At the PBEsol ΔSCF on r2SCAN geometries level, the O–Sn complex (O(As)–Sn(Ga)) in cubic GaAs (charge 0, atom: As with 3 Ga at 2.43 to 2.44 Å and 1 Sn at 2.67 Å, 2.7 Å from the defect) (remark: such values missed their lab check; one k-point can split like atoms by about 0.3 eV) shows an As 3d XPS chemical shift relative to the defect-free host of -0.14 eV.

According to r2SCAN+rVV10 on rev-vdW-DF2 geometries, an ordered monolayer of the thiol C12H23F3S (R-SH → RS* + ½ H2, R = 12,12,12-trifluorododecyl) on bare Ta(110) substrate (remark: not checked against measurements; a small difference, which magnifies errors) has an incremental reaction energy per added molecule (3.26 → 3.72 nm⁻², negative if exothermic) of -3.0 eV and an incremental reaction energy per added molecule (3.72 → 4.35 nm⁻², negative if exothermic) of -3.7 eV.